1. S replacing W at the coincidence heterointerface of the tetragonal polymorph of WSi₂, (110) face, and the Ti-terminated (111) face of TiN, solute coverage 1 atom per 0.71 nm², 4:9 coincidence cell, 0.2° rotation, TiN strained 1.2% and 0.4%: DFT (PBEsol) (remark: not checked against measurements; an idealized interface, with no sites tried inside the TiN; the solute relaxes over 1 Å off that site) minimum segregation energy over all sites, relative to a substitutional site in bulk WSi₂ (negative if bound) -3.14 eV
2. Mo replacing W at the (112)[11̄0] STGB in C11b WSi₂, substitutional at the most compressed W site, one solute per 0.82 nm²: DFT (r2SCAN) (remark: not checked against measurements) segregation energy relative to a substitutional site in bulk WSi₂ (negative = favorable segregation) -0.01 eV
3. W substituting for Si at the coincidence interface of tetragonal WSi2(110) with Si-terminated 3C-SiC(111), Γ = 1/0.71 nm⁻² (antisite atoms), 4:9 surface-cell registry, azimuthal rotation 0.2°, SiC strained -1.7% and -2.5%: DFT (PBEsol) (remark: not checked against measurements; an idealized interface, with no sites tried inside the SiC) minimum segregation energy over all sites, relative to a substitutional site in bulk WSi₂ (negative if bound) -3.30 eV
4. S substituting for W at the coincidence interface of tetragonal WSi2(110) with Ta-terminated WC-type TaN(0001), one solute atom per 0.71 nm², matched at 4:9 surface cells, rotated by 0.2°, TaN strained by 3.1% and 2.3%: DFT (r2SCAN) (remark: not checked against measurements; an idealized interface, with no sites tried inside the TaN; the solute relaxes over 1 Å off that site) minimum segregation energy over all sites, relative to a substitutional site in bulk WSi₂ (negative if bound) -3.45 eV